Computed values

PBEsol gives AlGaInAs$_{3}$ in Imm2, No. 44 (remark: doubtful: the gap is so narrow that the bands may be inverted) a hole mass (harmonic mean over directions) of 0.051 m_e. RPBE predicts that Zn$_{2}$Li$_{2}$AsP in P$\bar{4}$m2, No. 115 has a hole mass (harmonic mean over directions) of 0.164 m_e and an energy of mixing from LiZnP and LiZnAs in the F-43m structure of 5.168 meV/atom.